Computed values

[r2SCAN with semicore states] InGaZnO4 in a low-density amorphous state at 5.53 g/cm³, Zn atom (bonded to 4 O at 1.92 to 2.04 Å), defect-free, quenched sample 7 (remark: such values missed their lab check; a learned potential made the glass): electric quadrupole interaction constant C_Q(⁶⁷Zn) = -9.3 MHz